| Compound | Symmetry | Case | Method | Remark | Theoretical electronic band gap [eV] |
|---|---|---|---|---|---|
| MgMoF6 | C2/m, No. 12 | - | HSE03 | - | 1.93 |
| BeZn3Se4 | I-42m | - | TASK | - | 3.43 |
| SrAgSn6 | P4/mmm, No. 123 | - | PBEsol | - | 0.00 |
| RuFeIr4 | Pmmm, No. 47 | - | TASK | - | 0.00 |
| Sr2SnS3 | C2/c | - | HSE06 | - | 2.66 |
| EuOBr | P4/nmm | - | HSE06 | doubtful | 2.37 |
| NaGaTe2 | I-42d, No. 122 | - | PBEsol | - | 1.45 |
| LaAuIn | - | (001) film, about 12 Å thick (on the ordered crystal's own axes), with Ca for the outermost La | HSE06 | - | 0.00 |